First-principles data

1. Sr2RhPd3In4 (space group C222), Cd substituting for In (site 2 of 3), 1 in 12: GGA-PBEsol density of states within about 0.4 eV of the Fermi energy 0.510 states/eV per atom
2. Hf3RhCo2Al3 (space group P-62m), (10-10) surface, 5.9 Å film: LDA (remark: doubtful) density of states within about 0.2 eV of the Fermi energy 0.967 states/eV per atom
3. Ta6Ru7 (space group R-3m): SCAN+rVV10 density of states within about 0.4 eV of the Fermi energy 1.088 states/eV per atom
4. CoGa2 (space group Cmcm): HSE06 (remark: doubtful: it includes the strain energy of another functional's geometry) formation energy -0.04 eV atom⁻¹